First-principles data

| crystal | system | theory | remark | result |
|---|---|---|---|---|
| a-InGaZnO (In:Ga:Zn = 5:1:6) | O atom (bonded to 4 Zn; 3.30 Å from the defect) at interstitial H (charge +1; as a hydroxyl; nearest metals Zn at 2.6 Å, Ga at 2.7 Å, Zn at 2.8 Å, Zn at 2.8 Å and In at 2.9 Å) | LAK on r2SCAN geometries | such values missed their lab check; a learned potential made the glass | nuclear quadrupole coupling constant C_Q of ¹⁷O -1.13 MHz |
| InGaZnO4 with an amorphous structure | O atom (bonded to 1 Ga and 2 Zn at 1.79 to 1.93 Å), defect-free, melt-quenched sample 5 | LAK on r2SCAN geometries | such values missed their lab check; a learned potential made the glass | nuclear quadrupole coupling constant C_Q of ¹⁷O 3.74 MHz |
| amorphous ternary oxide containing indium and zinc in a mole ratio of 1 to 3 | O atom (bonded to 4 Zn; 3.39 Å from the defect) at an O vacancy (charge +2; the missing O was bonded to 2 In and 1 Zn; nearest metals In at 2.3 Å, Zn at 2.3 Å, In at 2.7 Å, Zn at 2.8 Å and Zn at 2.9 Å) | DFT-r2SCAN | such values missed their lab check; a learned potential made the glass; the sign means little, as η is near 1 | nuclear quadrupole coupling constant C_Q of ¹⁷O -2.13 MHz; electric-field-gradient (EFG) asymmetry η 0.98 |
| a-InGaZnO (In:Ga:Zn = 2:1:1) | O atom (bonded to 4 In; 2.63 Å from the defect) at an O vacancy (charge 0; the missing O was bonded to 3 In; nearest metals In at 1.7 Å, In at 1.9 Å, In at 2.3 Å, In at 3.1 Å and Ga at 3.3 Å) | DFT-r2SCAN | such values missed their lab check; a learned potential made the glass | nuclear quadrupole coupling constant C_Q of ¹⁷O 3.07 MHz; electric-field-gradient (EFG) asymmetry η 0.50 |
| Ga2O3 with an amorphous structure | O atom (bonded to 3 Ga; 2.40 Å from the defect) at an O vacancy (charge +2; the missing O was bonded to 3 Ga; nearest metals Ga at 1.9 Å, Ga at 2.0 Å, Ga at 2.1 Å, Ga at 2.7 Å and Ga at 2.9 Å) | LAK on r2SCAN geometries | such values missed their lab check; a learned potential made the glass | nuclear quadrupole coupling constant C_Q of ¹⁷O 6.62 MHz |
| a-InGaZnO (In:Ga:Zn = 4:2:3) | O atom (bonded to 3 In; 3.05 Å from the defect) at an O vacancy holding one H (charge +1; as H on metal; the missing O was bonded to 2 In and 1 Zn; nearest metals In at 2.0 Å, Zn at 2.1 Å, In at 2.1 Å, Ga at 3.5 Å and In at 3.5 Å) | DFT-r2SCAN | such values missed their lab check; a learned potential made the glass | nuclear quadrupole coupling constant C_Q of ¹⁷O 3.07 MHz; electric-field-gradient (EFG) asymmetry η 0.74 |
| amorphous In-Zn oxide (In:Zn = 5:1) | O atom (bonded to 3 In; 3.05 Å from the defect) at an O vacancy holding two H (charge +2; as one H on metal and a hydroxyl; the missing O was bonded to 3 In; nearest metals In at 2.1 Å, In at 2.1 Å, In at 2.3 Å, In at 3.4 Å and In at 3.6 Å) | DFT-r2SCAN | such values missed their lab check; a learned potential made the glass; includes a lasting rearrangement of the glass | nuclear quadrupole coupling constant C_Q of ¹⁷O 5.13 MHz; electric-field-gradient (EFG) asymmetry η 0.62 |
| a-InGaZnO (In:Ga:Zn = 3:1:2) | O atom (bonded to 3 In at 2.04 to 2.13 Å), defect-free, melt-quenched sample 6 | DFT-r2SCAN | such values missed their lab check; a learned potential made the glass | nuclear quadrupole coupling constant C_Q of ¹⁷O 6.08 MHz; electric-field-gradient (EFG) asymmetry η 0.38 |
| a-InGaZnO (In:Ga:Zn = 3:1:1) | O atom (bonded to 1 In, 1 Ga and 2 Zn at 1.84 to 2.15 Å), defect-free, melt-quenched sample 2 | r2SCAN with semicore states | such values missed their lab check; a learned potential made the glass; the sign means little, as η is near 1 | nuclear quadrupole coupling constant C_Q of ¹⁷O -2.56 MHz |
| amorphous In-Ga-Zn oxide (In:Ga:Zn = 4:1:1) | O atom (bonded to 3 In; 3.24 Å from the defect) at an O vacancy holding two H (charge 0; as two H on metals; the missing O was bonded to 4 In; nearest metals In at 2.2 Å, In at 2.2 Å, In at 2.2 Å, In at 2.3 Å and In at 3.7 Å) | LAK on r2SCAN geometries | such values missed their lab check; a learned potential made the glass; includes a lasting rearrangement of the glass | nuclear quadrupole coupling constant C_Q of ¹⁷O 5.50 MHz |
| In2O3 with an amorphous structure | O atom (bonded to 3 In; 1.68 Å from the defect) at interstitial H (charge -1; as a hydroxyl; nearest metals In at 2.6 Å, In at 2.6 Å, In at 2.8 Å, In at 2.9 Å and In at 3.0 Å) | LAK on r2SCAN geometries | such values missed their lab check; a learned potential made the glass; it may ionize in a larger cell; metals trap two of the electrons, and in HSE06 such forms are almost never as stable as charge +1; includes a lasting rearrangement of the glass | nuclear quadrupole coupling constant C_Q of ¹⁷O 4.59 MHz |
| a-InGaZnO (In:Ga:Zn = 10:1:1) | O atom (bonded to 4 In at 2.17 to 2.30 Å), defect-free, melt-quenched sample 2 | LAK on r2SCAN geometries | such values missed their lab check; a learned potential made the glass | nuclear quadrupole coupling constant C_Q of ¹⁷O 3.03 MHz |
| a-InGaZnO (In:Ga:Zn = 1:1:4) | O atom (bonded to 1 In, 1 Ga and 1 Zn; 2.55 Å from the defect) at an O vacancy holding two H (charge +2; as one H on metal and a hydroxyl; the missing O was bonded to 2 Ga and 1 Zn; nearest metals Ga at 1.8 Å, Zn at 1.9 Å, Ga at 2.0 Å, Ga at 3.2 Å and Ga at 3.4 Å) | HSE06 on r2SCAN geometries | such values missed their lab check; a learned potential made the glass | nuclear quadrupole coupling constant C_Q of ¹⁷O -4.61 MHz |
| amorphous In-Ga-Zn oxide (In:Ga:Zn = 3:2:1) | O atom (neighbours Ga at 1.83 Å (which has 4 O), Zn at 2.06 Å (4 O), In at 2.14 Å (5 O), Zn at 2.16 Å (5 O); 2.58 Å from the defect) at an O vacancy (charge +2; the missing O was bonded to 2 In and 1 Ga; nearest metals In at 2.2 Å, Ga at 2.3 Å, In at 2.6 Å, In at 3.0 Å and Ga at 3.4 Å) | LAK on r2SCAN geometries | such values missed their lab check; a learned potential made the glass | nuclear quadrupole coupling constant C_Q of ¹⁷O 2.46 MHz; electric-field-gradient (EFG) asymmetry η 0.63 |
| a-InGaZnO (In:Ga:Zn = 2:1:2) | O atom (bonded to 3 In and 1 Zn; 3.52 Å from the defect) at an O vacancy (charge 0; the missing O was bonded to 1 In, 1 Ga and 1 Zn; nearest metals Zn at 1.7 Å, In at 1.8 Å, Ga at 2.4 Å, Zn at 2.9 Å and In at 3.2 Å) | HSE06 on r2SCAN geometries | such values missed their lab check; a learned potential made the glass | nuclear quadrupole coupling constant C_Q of ¹⁷O -2.12 MHz |
| amorphous ternary oxide containing indium and gallium in a mole ratio of 1 to 1 | O atom (bonded to 1 In and 2 Ga at 1.90 to 2.07 Å), defect-free, melt-quenched sample 1 | HSE06 on r2SCAN geometries | such values missed their lab check; a learned potential made the glass | nuclear quadrupole coupling constant C_Q of ¹⁷O 5.96 MHz |
| amorphous Ga-Zn oxide (Ga:Zn = 1:1) | O atom (bonded to 1 Ga and 2 Zn; 1.91 Å from the defect) at interstitial H (charge -1; as a hydroxyl; nearest metals Ga at 2.5 Å, Ga at 2.5 Å, Zn at 2.5 Å, Zn at 2.6 Å and Zn at 2.8 Å) | LAK on r2SCAN geometries | such values missed their lab check; a learned potential made the glass; metals trap two of the electrons, and in HSE06 such forms are almost never as stable as charge +1 | nuclear quadrupole coupling constant C_Q of ¹⁷O 4.00 MHz |
| amorphous ternary oxide containing indium and gallium in a mole ratio of 3 to 1 | O atom (bonded to 2 In and 1 Ga; 2.33 Å from the defect) at an O vacancy (charge +2; the missing O was bonded to 3 In and 1 Ga; nearest metals In at 2.2 Å, Ga at 2.3 Å, In at 2.3 Å, In at 2.8 Å and Ga at 3.1 Å) | DFT-r2SCAN | such values missed their lab check; a learned potential made the glass | nuclear quadrupole coupling constant C_Q of ¹⁷O 5.33 MHz; electric-field-gradient (EFG) asymmetry η 0.22 |